Computed values

Within DD-PBE0 on HSE06 geometries, Al on Mg's site next to a vacancy of Mg in MgO (space group Fm-3m) (charge 0, spin 1/2, about Cs symmetry, nucleus: Mg with 6 O at 2.03 to 2.15 Å, 2.15 Å from the atom with the most spin, mean of 2 alike) (remark: HSE06, which gave the structure, may spread the hole too far; its structure isn't quite that of the measured centre; the isotropic part lacks core polarization) is found to have a ²⁵Mg Fermi contact term a_iso of 2.06 MHz and a b(²⁵Mg) = (A∥ − a)/2 of -0.26 MHz.
Within r2SCAN meta-GGA, a Zn atom (bonded to 4 O; 2.62 Å from the defect) at an O vacancy with one H 3.3 Å away (charge -1; as H on metal; the missing O was bonded to 2 In and 2 Zn; the metals nearest to the vacant site are In at 1.6 Å, Zn at 1.8 Å, Zn at 2.0 Å, Zn at 2.3 Å and Zn at 3.6 Å) in amorphous In-Ga-Zn oxide (In:Ga:Zn = 5:1:6) (remark: such values missed their lab check; a learned potential made the glass; it may ionize in a larger cell; metals trap two of the electrons, and in HSE06 such forms are almost never as stable as charge +1) is found to have a ⁶⁷Zn NQCC (C_Q) of 23.0 MHz and a η_Q of 0.84.
Within HSE06 hybrid DFT, near-interface Ga vacancy in a pseudomorphic Al0.5Ga0.5N/GaN(0001) heterostructure (1.0 Å into the Al0.5Ga0.5N from interface 2, the N face, (000-1), of GaN against Al0.5Ga0.5N, at a site bonded to 4 N, Fermi level at the VBM of GaN, against α-Ga) (remark: one site in one model; a hybrid's energy for a metal is a doubtful reference; not checked against measurements) is found to have a defect formation energy in charge state 0 of 7.86 eV, a defect formation energy in charge state -1 of 9.14 eV, a defect formation energy in charge state -2 of 10.87 eV and a defect formation energy in charge state -3 of 12.95 eV.
Within r2SCAN meta-GGA, a silicon atom occupying a gallium lattice site paired with a zinc atom occupying a gallium lattice site in wurtzite GaN (space group No. 186) (charge 0, C1 symmetry, local vibrational mode: the 6th highest of 8, in a phonon gap) is found to have an inclination to the c axis of the motion of the silicon atom in the defect of 76 °.
Within rev-vdW-DF2, the reaction Ir(EtCp)(chd)* → Ir(EtCp)* + chd* on Ir(111) precovered with 5.6 NH per nm² (1.61 nm² cell, chd: 1,3-cyclohexadiene) (remark: the surface itself rearranges; counts from the reactant's rearranged layer; the top may be too high, as its layer is in a higher form than the reactant's; the search may have missed a lower arrangement of the layer; DFT didn't follow the whole path) is found to have an Ir–C distance in the transition state, breaking bond of 2.71 Å, a magnitude of the imaginary frequency at the transition state in the rigid-slab approximation of 103 1/cm, a net Bader charge of the adsorbate at the transition state of 0.23 e and a zero-point energy correction to the forward activation energy of -0.06 eV.
Within HISS, Si dangling bond with two Si and one O back bonds near the Si(001)/HfO2 interface (0.4 Å into the Si from interface 1, the upper (001) face of Si against HfO2, total charge 0, reaction: Si• + NH3 → Si-NH2 + H) (remark: one path at one site in one model; the bonds that change differ from those named; the released atom ends up bonded, not free; the products have a lower arrangement; not checked against measurements) is found to have an E_FS − E(DB⁰) − E(NH3, gas) of 0.41 eV.
Within r2SCAN+rVV10//rev-vdW-DF2, SiH4 adsorbed on the O-precovered (14.5 nm⁻²), Si-terminated (112) surface of tetragonal WSi2 (slab cell with a surface area of 1.24 nm²) (remark: the same calculation in rev-vdW-DF2 missed its lab check on clean surfaces; the surface itself rearranges; the layer has a lower arrangement that the search missed; may include a further rebuilding of the surface; it binds differently on the clean surface) is found to have an adsorption energy relative to that on the clean surface (positive = destabilized) of -0.15 eV.
polar orthorhombic (Pca21) ZrO2 with Y on 6.25% of the cation sites and Nb on 6.25% of the cation sites (clamped to the polar phase's (001) plane at +2% biaxial strain, in its own lowest orientation, one quasi-random Zr28Y2Nb2O64 cell) was studied in r2SCAN meta-GGA (remark: not checked against measurements), where its shortest lattice parameter of the pseudocubic cell equals 5.027 Å, its intermediate axis length of the pseudocubic unit cell equals 5.182 Å and its max(a_pc, b_pc, c_pc) equals 5.398 Å.